Simulation summary

Cr3Ir4 (I4/mmm) | PET-OMat-S (machine-learned potential) | C11: 542.8 GPa | C12: 82.21 GPa | C13: 203.4 GPa | C33: 407.9 GPa | C44: -124.1 GPa
Mn3Al5 (P4/mmm) | PET-OMat-S (machine-learned potential) | C11: 104.0 GPa | C12: 156.4 GPa | C13: 102.0 GPa | C33: 135.5 GPa | C44: 117.7 GPa
fcc Ta | DFT (PBEsol) (remark: doubtful: the cell is unstable against strain in DFT) | C11: 102.2 GPa | C12: 253.8 GPa | C44: 51.94 GPa
HfTiF6 (Fm-3m) | r2SCAN meta-GGA (remark: doubtful: the cell is unstable against strain in DFT) | C11: -180.3 GPa | C12: 215.2 GPa | C44: -1.59 GPa
FeB2 (P6/mmm), in the unit cell of AlB2 | MACE-MPA-0 (machine-learned potential) | C11: 354.6 GPa | C12: 145.8 GPa | C13: 12.55 GPa | C33: -9.72 GPa | C44: -22.19 GPa
In6GaN6Sb (R3m) | PET-OMAD-S (machine-learned potential) | C11: 160.2 GPa | C12: 81.94 GPa | C13: 47.23 GPa | C33: 115.2 GPa | C44: -39.73 GPa
In (I4/mmm) | r2SCAN meta-GGA (remark: doubtful: the cell's symmetry or starting geometry may have kept it from a lower structure) | C11: 65.72 GPa | C12: 56.74 GPa | C13: 48.54 GPa | C33: 47.17 GPa | C44: 8.18 GPa [experiment: C11 = 44.5 GPa (single crystal, 293 K), C12 = 40.56 GPa (bct, single crystal, 77 K), C13 = 41.51 GPa (tetragonal, single crystal, 300 K, adiabatic), C33 = 44.4 GPa (single crystal, 293 K), C44 = 6.5 GPa (single crystal)]
AgLi2LaBi2 (P-3m1), on the lattice of NaLi2LaBi2 | r2SCAN meta-GGA | C11: 68.84 GPa | C12: 18.95 GPa | C13: 17.16 GPa | C33: 66.45 GPa | C44: 11.18 GPa
CsBiCl6 (R-3m) | PET-MAD-S 1.6 (machine-learned potential) | C11: 24.06 GPa | C12: 5.88 GPa | C13: 0.55 GPa | C33: 21.83 GPa | C44: -2.89 GPa
Sr2SeI2 (R-3m), on the lattice of Sr2TeI2 | SevenNet-0+D3(BJ) (machine-learned potential) | C11: 29.55 GPa | C12: 7.64 GPa | C13: -0.40 GPa | C33: 2.33 GPa | C44: 0.04 GPa
LaScO3 (P3m1) | MACE-MPA-0 (machine-learned potential) (remark: doubtful: the cell is unstable against strain in DFT) | C11: 152.1 GPa | C12: 132.8 GPa | C13: 61.98 GPa | C33: 117.4 GPa | C44: 45.23 GPa
Au5In4Bi (P3m1) | PET-OMAD-S (machine-learned potential) | C11: 88.93 GPa | C12: 87.23 GPa | C13: 61.80 GPa | C33: 93.94 GPa | C44: 13.85 GPa
MgSc2SnO6 (P-6m2) | rigid-ion Morse (force field) | C11: 103.5 GPa | C12: 318.4 GPa | C13: 90.34 GPa | C33: 200.2 GPa | C44: 53.98 GPa
PdAg2CuIn2 (P3m1) | SevenNet-0 (machine-learned potential) | C11: 106.7 GPa | C12: 99.80 GPa | C13: 74.53 GPa | C33: 140.4 GPa | C44: 0.81 GPa
Sr3Lu2O5Te (P4/mmm), in the unit cell of Sr3Sc2O5Te | DFT (PBEsol) | C11: 128.2 GPa | C12: 205.1 GPa | C13: 83.44 GPa | C33: 127.9 GPa | C44: 37.44 GPa
SrAu2S2 (P-3m1) | DFT (PBEsol) (remark: doubtful: the cell is unstable against strain in DFT) | C11: 132.1 GPa | C12: 82.15 GPa | C13: 25.59 GPa | C33: 59.33 GPa | C44: -20.19 GPa
Sc3O4Br (P4/mmm) | DFT (PBEsol) (remark: doubtful: the cell is unstable against strain in DFT) | C11: 227.1 GPa | C12: 92.48 GPa | C13: 19.75 GPa | C33: 107.9 GPa | C44: -16.39 GPa
Cu2CaSiTe4 (I-42m) | DFT (PBEsol) (remark: doubtful: the cell is unstable against strain in DFT) | C11: 66.30 GPa | C12: 53.28 GPa | C13: 42.17 GPa | C33: 43.80 GPa | C44: -26.22 GPa
Hg3RbNa2BiAs (P3m1) | PET-MAD-S 1.6 (machine-learned potential) | C11: 26.36 GPa | C12: 20.74 GPa | C13: 14.89 GPa | C33: 25.37 GPa | C44: -5.60 GPa
SeF6 (Im-3m), external pressure of 6 GPa | PET-OMat-S+D3(BJ) (machine-learned potential) | C11: 150.6 GPa | C12: 14.26 GPa | C44: -2.82 GPa
MgPb5Se2Te4 (P3m1) | DFT (PBEsol) | C11: 46.07 GPa | C12: 47.71 GPa | C13: 9.00 GPa | C33: 104.4 GPa | C44: 9.19 GPa
LuPt2Al (Fm-3m) | r2SCAN meta-GGA (remark: doubtful: the cell is unstable against strain in DFT) | C11: 173.8 GPa | C12: 151.5 GPa | C44: -19.16 GPa
CsBrF2 (R-3m) | vdW-DF-cx | C11: 19.65 GPa | C12: 12.14 GPa | C13: 11.76 GPa | C33: 16.51 GPa | C44: -0.38 GPa
LaAu2Cu2 (I4/mmm) | MACE-MPA-0 (machine-learned potential) | C11: 93.60 GPa | C12: 71.88 GPa | C13: 81.46 GPa | C33: 99.49 GPa | C44: 0.08 GPa
CSe (P213) | r2SCAN+D3(BJ) | C11: 1.07 GPa | C12: 3.75 GPa | C44: 2.24 GPa
Ac2SeTeBr2 (P-3m1) | HSE06 hybrid DFT (remark: doubtful: the cell is unstable against strain in DFT) | C11: 57.26 GPa | C12: 99.53 GPa | C13: 21.84 GPa | C33: 58.84 GPa | C44: 14.18 GPa
In2Cu2BiSb (P-4m2) | PET-MAD-S 1.6 (machine-learned potential) | C11: 78.19 GPa | C12: 76.24 GPa | C13: 51.82 GPa | C33: 101.4 GPa | C44: -1.75 GPa
WTa4C5 (R3m) | PET-OMAD-S (machine-learned potential) (remark: doubtful: it relaxed to a cell whose proportions differ from the given one's by over 8%) | C11: 253.2 GPa | C12: 387.3 GPa | C13: 74.42 GPa | C33: 197.7 GPa | C44: 70.01 GPa
YSb2 (P4/nmm) | MACE-MPA-0 (machine-learned potential) | C11: 90.72 GPa | C12: 60.39 GPa | C13: 29.27 GPa | C33: 67.30 GPa | C44: -48.52 GPa
AuCd4 (I4/mmm) | PET-MAD-S 1.6 (machine-learned potential) (remark: doubtful: the cell is unstable against strain in DFT) | C11: 59.88 GPa | C12: 63.50 GPa | C13: 55.64 GPa | C33: 73.49 GPa | C44: -4.72 GPa
BaAu4Sb2 (R-3m) | PET-MAD-S 1.6 (machine-learned potential) | C11: 88.16 GPa | C12: 79.29 GPa | C13: 41.72 GPa | C33: 75.32 GPa | C44: -5.84 GPa
AuSbSn (R-3m) | PET-OMat-S (machine-learned potential) | C11: 77.87 GPa | C12: 50.70 GPa | C13: 36.18 GPa | C33: 34.64 GPa | C44: -6.34 GPa